First-principles data

DFT (LDA) run on CaPb₄S₅ (Immm) (remark: doubtful: it includes the strain energy of another functional's geometry) finished: formation energy = -0.9 eV/atom
r2SCAN+D3(BJ) run on TaAsO₅ (P4/nmm) (remark: doubtful: it includes the strain energy of another functional's geometry) finished: formation energy = -2.2 eV/atom
MS2 run on ordered Cd₀.₂Mg₀.₈S₀.₈Se₀.₂ (I4̄m2) (remark: doubtful: it includes the strain energy of another functional's geometry) finished: formation energy = -1.3 eV/atom
DFT (r2SCAN) run on SrNi₃ (R3̄m) finished: formation energy = 0.0 eV/atom
hybrid DFT (HSE06) run on Sc₂Rh₂Zn (Immm) (remark: doubtful: it includes the strain energy of another functional's geometry) finished: formation energy = -0.9 eV/atom
r2SCAN+D3(BJ) run on Sc₂SnSi₃O₁₁ (P1) finished: formation energy = -2.9 eV/atom
r2SCAN-L run on RuCu₂ (Cmcm) finished: formation energy = 0.3 eV/atom
DFT-PBEsol run on BaH4O2BrCl (Cm) finished: formation energy = -1.5 eV/atom
RPA@r2SCAN run on LiNbTe₂ (P6₃/mmc) finished: formation energy = -0.8 eV/atom
RPA@r2SCAN run on ordered Mo₀.₇₅W₀.₂₅C (Cm) (remark: doubtful: it includes the strain energy of another functional's geometry) finished: formation energy = 0.3 eV/atom
PET-OMat-S (machine-learned potential) run on CaMg₃Bi₂N₆ (P1) finished: formation energy = -0.1 eV/atom
hybrid DFT (HSE06) run on Re₃Ga (Fm3̄m) finished: formation energy = 0.2 eV/atom
DFT (LDA) run on ordered Sn₀.₂Ge₀.₁Si₀.₇ (R3m) finished: formation energy = 0.1 eV/atom
DFT (r2SCAN) run on Ba2GeSe4 (Ama2) finished: formation energy = -1.6 eV/atom
DFT-PBEsol run on ordered TiVGe₀.₅Si₀.₅ (P4mm) finished: formation energy = -0.7 eV/atom
DFT-PBEsol run on In2Al4P3As3 (P3m1) finished: formation energy = -0.4 eV/atom
DFT (r2SCAN) run on SrCaSbI (R3m) finished: formation energy = -1.6 eV/atom
WC run on YCo₂B₂ (I4/mmm) finished: formation energy = -0.6 eV/atom
rev-vdW-DF2 run on BaAlGaO4 (P1) (remark: doubtful: it includes the strain energy of another functional's geometry) finished: formation energy = -2.8 eV/atom
rVV10 run on Bi₃AsSe₃Te₃ (R3m) finished: formation energy = -0.2 eV/atom
DFT (r2SCAN) run on Au₄In₇Sn (P4̄3m) finished: formation energy = -0.3 eV/atom
DFT-PBEsol run on Cu2ZnGeTeSe3 (P1) finished: formation energy = -0.3 eV/atom
r2SCAN+D4+SOC run on ordered GaP₀.₂As₀.₈ (I4̄m2) finished: formation energy = -0.5 eV/atom
MACE-MPA-0 (machine-learned potential) run on ordered Sn₀.₂₅Si₀.₇₅Pb (Amm2) finished: formation energy = 0.3 eV/atom
PET-OMat-S (machine-learned potential) run on CaHfNi2 (P4/mmm) finished: formation energy = -0.3 eV/atom
DFT-PBEsol run on ordered In₀.₅Al₀.₅As₀.₇₅Sb₀.₂₅ (Amm2) finished: formation energy = -0.2 eV/atom
rMS-RPBEl run on LaAg₂Al₃ (P6/mmm) finished: formation energy = -0.4 eV/atom
DFT (LDA) run on Ca₃Hf₂ZrBi₆ (C2/m) (remark: doubtful: it includes the strain energy of another functional's geometry) finished: formation energy = -0.5 eV/atom
DFT-PBEsol run on Rb₂Li₂SrP₂ (R3̄m) finished: formation energy = -0.6 eV/atom
hybrid DFT (HSE06) run on SrLaNi₂N₂ (P4̄m2) finished: formation energy = -0.7 eV/atom
DFT (r2SCAN) run on BaPt₃Ni₂ (P6/mmm) finished: formation energy = -0.5 eV/atom
MACE-MPA-0 (machine-learned potential) run on SnPbSSe (Cm) finished: formation energy = -0.5 eV/atom